First-principles data

Crystal; Symmetry; System; Method; Remark; Result; experiment
AuCu₈(101); I4/mmm; 9.9 Å slab; r²SCAN+SOC; -; electron work function 4.5 eV; -
Pt2AgGa; P4/mmm; Al substituting for Ga, 1 in 8; HISS; -; DOS within ~0.4 eV of EF 0.196 states/eV per atom; -
Nb2RuIr9; P4/mmm; neutral Nb vacancy, 48-atom cell, from the pure elements; DFT-HSE06; doubtful: it includes the strain energy of another functional's geometry; formation energy 4.5 eV; -
La₃P₂; R-3m; neutral lanthanum vacancy (3-fold site), 35 atoms per supercell; r²SCAN+SOC; -; DOS within ~0.4 eV of EF 0.799 states/eV per atom; -
Hf₅Sb₃; Fmmm; neutral hydrogen interstitial, 32 atoms per supercell; DFT-r2SCAN; -; largest host-atom relaxation distance 0.073 Å; -
scandium aluminate perovskite; Pnma; cadmium atom occupying a scandium lattice site, 1/8 substitution; DFT-r2SCAN; -; "lattice parameter along the a axis 5.239 Å; lattice parameter b 7.230 Å; unit-cell parameter c 4.958 Å; ⟨dNN⟩ (dopant site, 8-fold coordination) 2.378 Å; atomic volume change ΔΩ/Ω0 1.152 %"; -
Zn₆TeSe₅; C2; -; DFT-PBEsol; -; "onset energy of strong light absorption (abs. coeff. 10/μm) 2.516 eV; reflectivity at 589 nm 34.25 %; 589 nm refractive index 3.804; optical extinction coefficient at a wavelength of 589 nm 0.259; 193 nm refractive index 1.525; optical extinction coefficient at a wavelength of 193 nm 2.313"; -
Ga6PAs5; C2; -; PET-OMat-S (machine-learned potential); -; bulk elastic modulus 62 GPa; -
Fe₂Co₃Pt₃Ni₄; P-1; -; DFT-r2SCAN; -; "mass density 12.54 g/cc; nearest-neighbor distance averaged over all atoms 2.493 Å; lattice parameter along the a axis 5.184 Å; lattice parameter b 5.714 Å; unit-cell parameter c 5.805 Å; mean interatomic distance between platinum and its 12 nearest neighbouring atoms 2.605 Å"; -
CrPd₃Cu₃; -; (0001) slab, about 11 Å thick, orientation given in the ordered crystal's axes, with titanium in place of the outermost chromium; DFT-r2SCAN; -; "DOS within ~0.2 eV of EF 0.562 states/eV per atom; spin polarization ratio near the Fermi energy 4.63 %; max. atomic spin moment ms 3.447 Bohr magnetons"; -
In₅As₃S₃; Pm; cadmium atom occupying an indium lattice site (next to 4 As), 1/15 substitution; DFT-PBEsol; -; substitution energy E_sub 0.8 eV; -
MgCd₄HgS₆; Cm; neutral sulfur vacancy (site 4 of 6), 36 atoms per supercell; DFT-HSE06; -; "mean radial shift ⟨Δr⟩ of the defect's first neighbours (negative if inward) -0.218 Å; largest host-atom relaxation distance 1.236 Å"; -
NiHfAs₂(100); P4/nmm; 5.7 Å slab; PBEsol+DMFT; -; "maximum dynamically screened moment of a d shell in the paramagnetic state 0.096 Bohr magnetons; instantaneous d-shell moment (maximum over sites) 1.019 Bohr magnetons; effective mass enhancement 1.166"; -
L12 AuCu3; Pm-3m; -; DFT-PBEsol; -; DOS within ~0.4 eV of EF 0.280 states/eV per atom; -
Y₆MnSn₂(10-10); P-62m; 7.0 Å slab; HISS; -; calculated energy band gap 0.0 eV; -
SrPdSb(11-20); P6₃/mmc; 11.2 Å slab; HISS; doubtful: it includes the strain energy of another functional's geometry; surface energy γ 0.9 J m-2; -
magnesium acetylide; P4₂/mnm; -; r²SCAN+rVV10; -; "calculated largest energy gap near the Fermi level 2.883 eV; calculated HOMO-LUMO energy gap ΔEHL 2.883 eV"; -
Y₂Co₂Zn; P4/mbm; -; DFT-r2SCAN; -; DOS within ~0.4 eV of EF 0.889 states/eV per atom; -
Y₄ZnGa₃(100); Imm2; 9.9 Å slab; DFT-r2SCAN; -; surface energy γ 1.3 J m-2; -
D019 MoIr₃; -; -; DFT-r2SCAN; -; "lattice parameter along the a axis 5.503 Å; unit-cell parameter c 4.387 Å"; a = 5.487, c = 4.385 Å (MgCd3 type)
ZrTiN; C2/m; neutral nitrogen interstitial, 36 atoms per supercell; vdW-DF2; -; DOS within ~0.4 eV of EF 0.654 states/eV per atom; -
HgGaTeI; P3m1; two-dimensional crystal, N = 3 layers; HSEsol; -; calculated energy band gap 1.1 eV; -
Nb₃Se₂; I4/mmm; two-dimensional crystal, 1L; rVV10; -; electron work function 4.1 eV; -
magnesium boron nitride; P6₃/mmc; gold atom occupying a boron lattice site, 1/6 substitution; DFT-r2SCAN; -; substitution energy E_sub 5.4 eV; -
HgZn5Se2Te4; P3; -; DFT-PBEsol; -; "GH 22.35 GPa; isotropic Young's modulus in the Voigt–Reuss–Hill (VRH) scheme 58.63 GPa; elastic stiffness constant C11 83.14 GPa; elastic stiffness constant C12 39.24 GPa"; -
Ba₂Ag₂Sn(010); C2/c; 9.4 Å slab; DFT-r2SCAN; -; electron work function 2.7 eV; -
TaMo4Se10; P1; W substituting for Mo (site 3 of 4), 1 in 8; BEEF-vdW; -; DOS within ~0.4 eV of EF 0.375 states/eV per atom; -
HfZrN; P3m1; -; WC; -; DOS within ~0.4 eV of EF 0.752 states/eV per atom; -
RbO₈(100); C2/m; 14.0 Å slab; DFT-HSE06; -; calculated energy band gap 0.0 eV; -
Zr4SnC2Sb; P-6m2; (11-20) surface, 6.7 Å film; DFT (LDA); -; DOS within ~0.2 eV of EF 0.628 states/eV per atom; -
Mg₂RuCoSb₂; C2/c; iron atom occupying a cobalt lattice site, 1/4 substitution; DFT-r2SCAN; -; substitution energy E_sub 0.3 eV; -
CoNi₃(11-20); R-3m; 4.9 Å slab; DFT-PBEsol; -; electron work function 4.6 eV; -